First-principles data

Mo7Ni (space group Im-3m), neutral missing Ni atom, 32-site supercell; r2SCAN meta-GGA (remark: doubtful: the average over energy may be far from the value at the Fermi level itself, and can even change the other way); density of states N(E) averaged over approximately E_F ± 0.4 eV: 0.823 states/eV per atom
CsAgCl3 (space group I4/mmm), K substituting for Cs, 1 in 6; r2SCAN+SOC; density of states N(E) averaged over approximately E_F ± 0.4 eV: 0.221 states/eV per atom
L12 CrPt3, substitutional Re on the Cr site, substituted fraction x = 1/8; OFR2; density of states N(E) averaged over approximately E_F ± 0.4 eV: 1.054 states/eV per atom; spin polarisation near the Fermi level: 50.95 %; M_tot per cell: 21.66 μB; largest local magnetic moment (spin contribution): 3.126 μB
HfTiGe (space group P4/nmm), neutral Ti-on-Ge antisite, 24-site supercell; r2SCAN meta-GGA; density of states N(E) averaged over approximately E_F ± 0.4 eV: 0.782 states/eV per atom
Ta2Nb3CN4 (space group P-6m2), substitutional Mo on the Nb site (site 2 of 2), substituted fraction x = 1/12; DFT-LDA; density of states N(E) averaged over approximately E_F ± 0.4 eV: 0.265 states/eV per atom
Al3B2N4P (space group Imm2); LAK; density of states N(E) averaged over approximately E_F ± 0.4 eV: 0.083 states/eV per atom
Ir2CoGa4 (space group R-3m), neutral Co-on-Ga antisite (13-fold site), 28-atom cell; HSE06 hybrid DFT; density of states N(E) averaged over approximately E_F ± 0.4 eV: 0.274 states/eV per atom; spin polarisation near the Fermi level: -28.62 %; M_tot per cell: 8.136 μB; largest local magnetic moment (spin contribution): 2.233 μB
AgZn7Ga4 (space group P-3m1), neutral Ag-on-Zn antisite (site 2 of 4), 48-atom cell; r2SCAN+D3(BJ); density of states N(E) averaged over approximately E_F ± 0.4 eV: 0.299 states/eV per atom
Ti5Ni5Ge6 (space group Pm), neutral Ti-on-Ni antisite (site 4 of 4), 32-atom cell; r2SCAN+rVV10; density of states N(E) averaged over approximately E_F ± 0.4 eV: 0.685 states/eV per atom
Ba3BiO (space group R-3m), substitutional Sb on the Bi site, substituted fraction x = 1/7; DFT (PBEsol); density of states N(E) averaged over approximately E_F ± 0.4 eV: 0.505 states/eV per atom
Co2Ni3Ru3Ge2Si6 (space group P1); HSE06 hybrid DFT; density of states N(E) averaged over approximately E_F ± 0.4 eV: 0.165 states/eV per atom
MgPt2Ga (space group P4/mmm), neutral missing Pt atom, 32-site supercell; HLE17; density of states N(E) averaged over approximately E_F ± 0.4 eV: 0.320 states/eV per atom
YTaCo4B4 (space group P4/mmm), neutral missing Co atom, 40-site supercell; DFT (PBEsol); density of states N(E) averaged over approximately E_F ± 0.4 eV: 0.564 states/eV per atom
ZrNiCuZn (space group F-43m), neutral missing Cu atom, 32-site supercell; r2SCAN-L; density of states N(E) averaged over approximately E_F ± 0.4 eV: 0.730 states/eV per atom
ordered Sn0.25Si0.75 (space group Pm), neutral missing Sn atom (site 1 of 3), 24-site supercell; HSE06 hybrid DFT; density of states N(E) averaged over approximately E_F ± 0.4 eV: 0.128 states/eV per atom
Y3NiCu2Al3 (space group P-62m); DFT (PBEsol); density of states N(E) averaged over approximately E_F ± 0.4 eV: 0.744 states/eV per atom
HfPd5Zn (space group P4/mmm), neutral Pd interstitial, 28-site supercell; DFT (PBEsol); density of states N(E) averaged over approximately E_F ± 0.4 eV: 0.568 states/eV per atom
Y2MnSi2 (space group C2/m); DFT (PBEsol); density of states N(E) averaged over approximately E_F ± 0.4 eV: 0.663 states/eV per atom; largest local magnetic moment (spin contribution): 2.381 μB
Fe8CoNi (space group P3m1), substitutional Al on the Fe site (site 5 of 8), 12.5% Al substitution; r2SCAN meta-GGA; density of states N(E) averaged over approximately E_F ± 0.4 eV: 0.908 states/eV per atom; spin polarisation near the Fermi level: -63.65 %; M_tot per cell: 19.89 μB; largest local magnetic moment (spin contribution): 2.668 μB
cubic Mn7CdO12, neutral missing Mn atom (4-fold site), 40-site supercell; r2SCAN+rVV10; density of states N(E) averaged over approximately E_F ± 0.4 eV: 0.172 states/eV per atom; spin polarisation near the Fermi level: 99.94 %; M_tot per cell: 47 μB; largest local magnetic moment (spin contribution): 3.574 μB
NbCoNiAl (space group F-43m), neutral Al-on-Ni antisite, 32-site supercell; TM; density of states N(E) averaged over approximately E_F ± 0.4 eV: 0.729 states/eV per atom; spin polarisation near the Fermi level: -30.83 %; M_tot per cell: 7.888 μB; largest local magnetic moment (spin contribution): 0.915 μB
CaZrIr2 (space group P4/mmm); r2SCAN meta-GGA; density of states N(E) averaged over approximately E_F ± 0.4 eV: 0.342 states/eV per atom
ScHfMo4 (space group F-43m); DFT (PBEsol); density of states N(E) averaged over approximately E_F ± 0.4 eV: 0.805 states/eV per atom
CaAg2AlS4 (space group I-42m), neutral missing Al atom, 32-site supercell; r2SCAN meta-GGA; density of states N(E) averaged over approximately E_F ± 0.4 eV: 0.323 states/eV per atom